Simulation summary

CH3CH2CHC on the Al-terminated (001) surface of θ-phase CuAl2; r²SCAN+rVV10//rev-vdW-DF2 (remark: the same calculation in rev-vdW-DF2 missed its lab check); formation energy (against CH4(g) and H2(g)) 3.68 eV
amorphous Si3N4 surface with 4.3 NH2 nm⁻² and 4.3 NH nm⁻², WF6 adsorbed, 1.16 nm² of surface per supercell; transition-state theory on rev-vdW-DF2//r²SCAN+rVV10 (remark: not checked against measurements; one patch of a glass that a learned potential made; the adsorbed molecule has a nearly broken bond; the slab has a lower form); Arrhenius activation energy of molecular desorption (250 °C) 0.91 eV; log10 of the rate constant of molecular desorption in s⁻¹ (150 °C) 8.1; log10 of the rate constant of molecular desorption in s⁻¹ (250 °C) 10.2; log10 of the rate constant of molecular desorption in s⁻¹ (350 °C) 11.6; log10 of the rate constant of molecular desorption in s⁻¹ (450 °C) 12.6
second transition state in the aqueous cleavage of the Si-O bond of Si(CH3)(OH)2-OSi(OH)3 (a cluster model of a low-k organosilicate) by water, 3 further explicit waters, in pure water, associative path; at this point: Si-O breaks and H transfer; ωB97M-V/SMD//B3LYP-D4; Si-O Wiberg bond order (bond to the leaving group) 0.34; intrinsic atomic orbital charge on the central Si 1.78 e; intrinsic atomic orbital charge on the leaving O -0.96 e
α-aluminium oxide, point defect Cr_Al, net magnetization 4 μB (q = -1), 5 μB (q = -2); DFT (r2SCAN) (remark: such energies were too low in their lab check); vertical photoionization energy (electron release from charge -2) 2.03 eV; vertical emission energy if radiative (hole capture at charge -2) 5.12 eV